crystal	system	method	product O-H bond length (new bond) [Å]
α-cristobalite SiO2(101) with 4.9 single silanols per nm²	etch step (*O)Si(CH3)3 + HF(g) → *OH + SiF(CH3)3(g) (HF breaking the last Si-O back bond), 1.63 nm² cell	r2SCAN+rVV10	0.97